Computed values

When a RuAl/Hf0.5Zr0.5O2/RuAl capacitor (polar Pca2_1 (001) film, (110) electrodes, short-circuited) (8 ML (cation planes), ordered, CsCl-type RuAl strained in-plane to the film, sharp interfaces, single domain, cubic-fluorite reference for P, 1/2 extra N per terminal cation at the top interface, P away from the top interface) is calculated with RPBE on r2SCAN+rVV10 geometries (remark: not checked against measurements), the change in electron barrier height at the top interface relative to the stoichiometric interface is 0.11 eV.